First-principles data

When adsorbed SiCl4 on a bare monoclinic HfO2 (-111) surface (coverage 0.76 per nm², reacted: split into SiCl3 (on Hf and O) and Cl (on Hf), 1 Si-Cl bond opened) is calculated with rev-vdW-DF2//r2SCAN+rVV10 (remark: not checked against measurements; other products may be lower), the adsorption energy with surface reaction, referenced to the gas-phase molecule (exothermic negative) is -2.49 eV.

We ran rev-vdW-DF2//r2SCAN+rVV10 on MoOCl4 adsorbate on a dried a-SiO2 slab with strained, exposed Si and 1.4 free OH groups/nm² (coverage 0.69 per nm², reacted: its Mo on 1 O, its O on 1 Si, inserted into a surface bond, and in the surface 1 Si-O bond opened) (remark: the same calculation in r2SCAN+rVV10 missed its lab check; one small patch, and a learned potential made the glass; the surface is metastable, as it has a lower form; other products may be lower) and found that its adsorption energy with surface reaction, referenced to the gas-phase molecule (exothermic negative) is -1.31 eV.

When MeCHO adsorbed on Si(100)-(2×1), with one OH and one H on each dimer, and every OH on the same side of the row (coverage 0.85 per nm², reacted: its O on 1 Si, 1 of its C on 1 Si, inserted into a surface bond, and in the surface 1 Si-Si bond opened) is calculated with HSE06-D3//r2SCAN+rVV10 (remark: not checked against measurements; other products may be lower), the adsorption energy with surface reaction, referenced to the gas-phase molecule (exothermic negative) is -1.73 eV.

When CF2 adsorbed on bare Ti(0001) (coverage 0.84 per nm², reacted: split into C (on Ti) and 2 × F (on Ti), 2 C-F bonds opened) is calculated with rev-vdW-DF2 (remark: the same calculation in r2SCAN+rVV10 missed its lab check; the program warned about an electronic state; other products may be lower), the adsorption energy with surface reaction, referenced to the gas-phase molecule (exothermic negative) is -9.55 eV.